Calculated properties

Formula & Symmetry & Case & Functional & Result \\
\hline
CaMg2P2 & P-3m1 & - & r2SCAN & magnetic moment 0.00 μB/atom \\
Li$_3$P & Fm-3m, #225 & - & r2SCAN & magnetic moment 0.00 μB/atom \\
V$_5$Ti$_2$C$_4$N$_3$ & R-3m, #166 & - & r2SCAN & density 5.77 g/cm³; energy above competing phases 98 meV/atom; cohesive energy 6.54 eV/atom; states at Fermi level 0.27 per eV per atom \\
V$_4$Ta$_2$O$_9$ & P-3c1, #165 & double counting: following, bands: r2scan, kelvin: 600, wavelength: 633 & r²SCAN+DMFT at 600 K with no U on the anions, paramagnetic, at long wavelengths & long-wave refractive index by DMFT 2.27 \\
W5Si3-type Cr$_5$Si$_3$ & - & - & r2SCAN & largest atomic moment 2.34 μB; magnetisation 0.00 T; size of the spin polarisation at Fermi level 0.00 %; lead of parallel spins over the best other order -91 meV per magnetic atom \\
B$_3$ON$_2$F & Pmmn, #59 & - & r²SCAN+rVV10 & bulk modulus 55 GPa \\
MgGe$_2$P$_2$Cl$_2$ & R-3m, #166 & - & r²SCAN+rVV10 & shear modulus 21 GPa; Young's modulus 51 GPa \\
SiO$_2$ & Cc, #9 & - & r2SCAN & lowest optical vibration at Γ 47 cm⁻¹; highest vibration at Γ, with the longitudinal shift 1246 cm⁻¹; mean frequency of the polar vibrations 564 cm⁻¹ \\
ZnHgSe$_2$ & I-42d, #122 & - & r2SCAN & density 6.81 g/cm³; energy above competing phases 9 meV/atom; cohesive energy 2.29 eV/atom \\
Pt$_2$LaLiO$_4$ & P4$_2$/mmc, #131 & temperature: 300 & Boltzmann equation in PET-MAD, on a structure that the potential relaxed and DFT didn't & mean lattice thermal conductivity at 300 K by the Boltzmann equation in a learned potential 10.10 W/(m K); lattice thermal conductivity in its best direction at 300 K by the Boltzmann equation in a learned potential 17.40 W/(m K); lattice thermal conductivity in its worst direction at 300 K by the Boltzmann equation in a learned potential 6.45 W/(m K); ratio of the best direction's lattice thermal conductivity to the worst's at 300 K by the Boltzmann equation in a learned potential 2.70; mean lattice thermal conductivity with one isotope of each element at 300 K by the Boltzmann equation in a learned potential 10.41 W/(m K); mean width of the phonons, as a share of their frequency, at 300 K by the Boltzmann equation in a learned potential 1.43 % \\
Mg$_2$SrP$_2$ & P-3m1, #164 & - & DD-RSH-CAM with spin-orbit coupling & calculated band gap 2.35 eV \\
Sn$_2$Bi$_4$Pb$_5$Te$_{13}$ & P-1, #2 & - & r2SCAN & shear modulus 20 GPa; Young's modulus 48 GPa \\